Calculated properties

compound & case & theory & remark & total electron-impact ionization cross section at 50 eV [Å²] & total electron-impact ionization cross section at 70 eV [Å²] & total electron-impact ionization cross section at 100 eV [Å²] & total electron-impact ionization cross section at 200 eV [Å²] & total electron-impact ionization cross section at 500 eV [Å²] & total electron-impact ionization cross section at 1000 eV [Å²] \\
\hline
gaseous InMe(OH) & name: hydroxo(methyl)indium & binary-encounter-Bethe (BEB) theory on G0W0 levels//ωB97X-D3(BJ) & not checked against measurements & 9.40 & 10.0 & 9.92 & 8.20 & 5.04 & 3.13 \\
gaseous Rh(Me-amd)(CO)2 & name: dicarbonyl(N,N'-dimethylacetamidinato)rhodium & binary-encounter-Bethe (BEB) theory on G0W0 levels//ωB97X-D3(BJ) & not checked against measurements & 26.4 & 28.3 & 28.0 & 22.9 & 13.7 & 8.42 \\